pristine NiSi(010) in the Pnma setting with b as the smallest lattice parameter, surface Si atom (bonded to 4 Ni and Si, and to Br of the adsorbate; 0.1 Å above the adsorbate-free surface's top heavy atom) beside adsorbed atomic Br, θ = 0.89 nm⁻² by r²SCAN+rVV10 (remark: the thin slab distorts; the surface is metastable, as it has a lower form) => shortest bond length Si-Ni 2.26 Å, longest bond length Si-Ni 2.43 Å, bond length Si-Si 2.48 Å, bond length Si-Br (to the adsorbate) 2.27 Å
NH2/H-terminated Si(100)-(2×1) (one of each per dimer, all NH2 on one side of the row), etch step (*Si)2(*SiH)Si(NH2) + HCl(g) → (*Si)2SiCl(NH2) + *SiH2 (HCl breaking the Si-Si dimer bond), 1.18 nm² surface cell by r²SCAN+rVV10 => Si-Cl distance at the transition state (a bond that the reaction forms) 3.23 Å, Si-H distance at the transition state (a bond that the reaction forms) 1.75 Å, Cl-H distance at the transition state (a bond that the reaction breaks) 1.79 Å, Si-Si distance at the transition state (a bond that the reaction breaks) 2.88 Å, lower bound on the transition state's imaginary frequency 706 cm-1